Computed values

crystal, space group, case, functional, remark, result, observed
In4Ga4SSe7, P1, -, r²SCAN+D3(BJ), -, a 3.866 Å; cell parameter along the b axis 6.712 Å; unit-cell parameter c 16.88 Å, -
AuCu4 intermetallic, I4/m, -, r2SCAN, -, DOS near EF (about ±0.2 eV) 0.283 states/eV per atom, -
Ba3Si6N2O12, P-3, "C substituting for N, 1 in 4", PBEsol, -, calculated widest DOS gap near the Fermi level EF 3.186 eV; calculated HOMO-LUMO gap 0.951 eV, "undoped Ba3Si6N2O12 (P-3): optical gap 5.25 eV (powder, Tauc plot with exponent 1/2, diffuse reflectance)"
HfZrZn4 intermetallic, F-43m, "Zn_Zr (q = 0) center, 24 atoms per supercell", LAK, -, DOS near EF (about ±0.4 eV) 0.681 states/eV per atom, -
Pb4CdSe2STe2, Cm, -, SevenNet-0 (machine-learned potential), -, Hill shear modulus 11.31 GPa; VRH Young's modulus 31.20 GPa; highest Γ-point phonon frequency of the simulation cell 181.3 1/cm; mixing enthalpy with respect to R-3m Pb4CdSe3Te2 and R-3m Pb4CdS3Te2 1.069 meV/atom; Poisson's ratio from the Hill-averaged bulk and shear moduli 0.380; longitudinal sound speed in the polycrystalline material 2.755 km/s, -
Na4H4ClF7, Cm, -, PBEsol, -, V/N 12 A^3/atom, -
calcium yttrium scandium telluride Ca4Y3ScTe8, R-3m, "Ca_Te (q = 0) center (next to 3 Ca, 1 Sc and 2 Y), 32 atoms per supercell", r2SCAN, -, "avg. 1NN radial relaxation around the defect (+ outward, − inward) 0.219 Å; largest displacement of a host atom 0.808 Å", -
Zr4NiBi2 intermetallic, I4/mcm, "(1 0 1) facet, 9.2 Å thick", r2SCAN, -, DOS near EF (about ±0.2 eV) 0.910 states/eV per atom, -
KMnCl3, P4/mbm, "(101) surface, 8.1 Å film", PBEsol, not the ground state, VBM depth below vacuum 6.2 eV, -
Mg2SeTe, P4/mmm, -, mBEEF, doubtful, harmonic average of the effective mass of holes over crystal directions 0.398 m0, -
yttrium zirconium arsenide YZrAs, P4/nmm, "(1 0 0) facet, 6.1 Å thick", r2SCAN, -, ⟨dNN⟩ 2.915 Å; separation of the film's two opposite outermost atomic planes 4.338 Å; separation of the closest pair of atoms 2.858 Å, -
Ag8SbAsP, C2, -, MVS, -, DOS near EF (about ±0.4 eV) 0.211 states/eV per atom, -
rubidium silver chloride RbAg2Cl3, -, "(010)-oriented slab, with a thickness of about 8 Å, orientation given in the ordered crystal's own axes", SCAN+rVV10, -, electron affinity (EA) 3.2 eV, -
fcc Fe, Fm-3m, "Zn substituting for Fe, 1 in 27", HSE06, doubtful: it includes the strain energy of another functional's geometry, substitutional energy 0.0 eV, -
Nb13PtB14, C2, -, r²SCAN+SOC, -, DOS near EF (about ±0.4 eV) 0.296 states/eV per atom, -
calcium magnesium antimonide CaMgSb, I4/mmm, -, PET-OMat-S (machine-learned potential), -, minimum optical phonon frequency ω_min at the Γ point (imaginary modes negative) 73.88 1/cm, -